Computed values

Compound & Symmetry & Case & Theory & Long-wave refractive index by independent particles on HSE06's bands & Long-wave birefringence by independent particles on HSE06's bands \\
\hline
Pb2ThS4 & I-42d & wavelength: 193 & HSE06 with independent particles, at long wavelengths & 3.07 & 0.060 \\
tetragonal ScNbO$_4$ & I4$_1$ & wavelength: 193 & HSE06 with independent particles, at long wavelengths & 2.11 & 0.128 \\